| Compound | Space group | Case | Functional | Remark | Result | observed |
|---|---|---|---|---|---|---|
| Ho<sub>2</sub>O<sub>2</sub>S | P-3m1, #164 | - | B3LYP | - | magnetic moment per atom 1.60 μB/atom | - |
| Zn<sub>4</sub>S<sub>2</sub>SeTe | Pmm2, #25 | -2% biaxial strain in the (010) plane | TPSS | - | average volume per atom 22.1 Å^3/atom | - |
| Al<sub>2</sub>O<sub>3</sub> | R3m, #160 | +2.4% uniaxial strain along [0001] | DFT-PBE | - | theoretical bandgap 3.94 eV | unstrained Al2O3 (phase not stated): band gap 8.8 eV (direct) |
| cubic AlLaO<sub>3</sub> | Pm-3m, #221 | +1.6% biaxial strain in the (001) plane, other dimensions held | DFT-PBE | doubtful | directional harmonic mean hole mass ⟨1/m<sub>h</sub>*⟩⁻¹ 0.928 m₀ | - |
| Bi<sub>2</sub>Sb<sub>4</sub>SeTe<sub>8</sub> | Cm, #8 | +4.5% biaxial strain in the (100) plane | SevenNet-l3i5+D3(BJ) (machine-learned potential) | - | E(ε) − E(0) 13.82 meV atom⁻¹; avg. in-plane stress (+ = tension) 1.436 GPa | - |
| Ga2AsCl | Pmn21 | -1% biaxial strain in the (001) plane | DFT-PBEsol | - | lowest Γ-point phonon frequency excluding acoustic modes (imaginary reported as negative) 43.37 cm⁻¹ | - |
| GaN | - | at 10 GPa | DFT-PBEsol | - | Hill shear modulus 108.6 GPa; Young's modulus (Voigt–Reuss–Hill average) 281.7 GPa; enthalpy relative to the P63/mmc phase -220.3 meV atom⁻¹ | GaN (P63mc) at ambient pressure: shear modulus 120 GPa (isotropic average), Young's modulus 295 GPa (nanoindentation) |
| Al<sub>3</sub>In<sub>3</sub>PAs<sub>5</sub> | P3m1, #156 | - | DFT (LDA) | - | heat of formation -0.34 eV/atom | - |
| Cd2SSe | R-3m | - | DFT-PBE | - | average volume per atom 22.2 Å^3/atom | - |
| Sc<sub>2</sub>Ag<sub>2</sub>TeSe<sub>3</sub> | Fmm2, #42 | on the lattice of Ag2In2TeSe3 | DFT-r2SCAN | - | bulk modulus B<sub>0</sub> 45 GPa | - |
| Al<sub>2</sub>PAs | R3m, #160 | - | PET-OMat-S (machine-learned potential) | - | lowest Γ-point phonon frequency excluding acoustic modes (imaginary reported as negative) 86.37 cm⁻¹ | - |
| Na2SnCPO7 | P21/m | - | MACE-MPA-0 (machine-learned potential) | - | heat of formation -2.00 eV/atom | - |
| Sn5Ge3O8 | Cm | - | rev-vdW-DF2 | doubtful: the cell's symmetry or starting geometry may have kept it from a lower structure | unit-cell edge length a 4.951 angstrom; lattice parameter b 4.633 angstrom; lattice constant c 23.33 angstrom; theoretical density 5.831 g/cm³; nearest-neighbor distance averaged over all atoms 2.039 angstrom; conventional-cell β 90.63 degrees | - |
| CoIr | P6<sub>3</sub>/mmc, #194 | +2.4% biaxial strain in the (0001) plane | DFT-PBE | not the ground state | average volume per atom 13.4 Å^3/atom | - |
| FeMgO<sub>3</sub> | R-3, #148 | - | DFT (LDA) | - | electronic density of states near the Fermi level (within about 0.2 eV) 0.552 states/eV per atom; spin polarisation in the vicinity of the Fermi level -99.99 %; maximum site-projected spin moment 1.657 Bohr magnetons | - |
| AlGaHg<sub>2</sub>O<sub>4</sub> | P2/m, #10 | at 7.5 GPa | DFT-PBE | - | electronic density of states near the Fermi level (within about 0.2 eV) 0.424 states/eV per atom | - |
| C14 ZrMn2 | P63/mmc | - | DFT-PBEsol | - | magnetic moment per atom 0.34 μB/atom | - |
| Ni<sub>4</sub>Mo<sub>3</sub>W | P-6m2, #187 | - | DFT-PBE | - | average volume per atom 13.5 Å^3/atom | - |
| wurtzite InAs | P63mc | - | DFT-PBEsol | doubtful | theoretical density 5.576 g/cm³ | InAs (phase not stated): density 5.67 g/cm³ (single crystal, 4 K) |
| SnSiO<sub>4</sub> | P2, #3 | +2% uniaxial strain along [010] | DFT-r2SCAN | - | average volume per atom 14.1 Å^3/atom | - |
| Li7Mn4CoO12 | C2 | +2% biaxial strain in the (001) plane | DFT-PBEsol | not the ground state | relative change in the (001) interplanar spacing -0.987 % | - |
| Sn<sub>3</sub>HfSe<sub>8</sub> | P-4m2, #115 | - | PBE+D3(BJ) | - | theoretical bandgap 0.00 eV | - |
| Ti<sub>3</sub>NbO<sub>8</sub> | P2/m, #10 | +1% biaxial strain in the (010) plane | vdW-DF-cx | doubtful | electronic density of states near the Fermi level (within about 0.4 eV) 0.299 states/eV per atom | - |
| Be | P63/mmc | - | DFT-PBEsol | without LO-TO splitting | highest phonon wavenumber at q = 0 (without LO–TO splitting) 705 cm⁻¹ | - |
| Ge<sub>3</sub>As<sub>5</sub> | R3m, #160 | at 1 GPa | rev-vdW-DF2 | - | electronic density of states near the Fermi level (within about 0.2 eV) 0.337 states/eV per atom | - |
| YSb<sub>5</sub>O<sub>12</sub> | R-3m, #166 | - | DFT-PBE | - | directional harmonic mean hole mass ⟨1/m<sub>h</sub>*⟩⁻¹ 1.408 m₀ | - |
| Zn<sub>6</sub>S<sub>5</sub>Se | P3m1, #156 | - | HSE06@PBE | - | theoretical smallest direct gap 2.517 eV | - |
| SnGaMo<sub>3</sub>Zr<sub>3</sub> | R3, #146 | - | vdW-DF-cx | - | electronic density of states near the Fermi level (within about 0.2 eV) 1.112 states/eV per atom | - |
| InBP<sub>2</sub> | P-4m2, #115 | +2% biaxial strain in the (001) plane | DFT-HSE06 | - | theoretical smallest direct gap 1.196 eV | - |
| AlNi | R-3m, #166 | started as CuPt type | AM05 | - | Debye temperature derived from elastic moduli 503.4 K | - |
| Ga<sub>3</sub>RuMn | P-4c2, #116 | - | DFT-PBE | - | heat of formation -0.01 eV/atom | - |
| WMoSe4 | P-6m2 | -2% biaxial strain in the (0001) plane | rev-vdW-DF2 | without LO-TO splitting | highest phonon wavenumber at q = 0 (without LO–TO splitting) 348 cm⁻¹ | - |